Calculated properties

DFT (PBEsol) predicts that the Be–vacancy pair moving on the In sublattice in zinc blende InP (F-43m) (path: the lowest for long-range travel, charge -4) (remark: the pair may not be bound; the same calculation in r2SCAN missed its lab check) has a lowest eigenvalue of the saddle-point elastic dipole tensor relative to the orientation-averaged ground state (positive for lattice expansion) of -1.1 eV, an intermediate principal value of the saddle-point elastic dipole tensor relative to the orientation-averaged ground state (positive = expansive) of 3.3 eV and a largest principal value of the saddle-point elastic dipole tensor relative to the orientationally averaged ground-state dipole tensor (positive for lattice expansion) of 6.6 eV.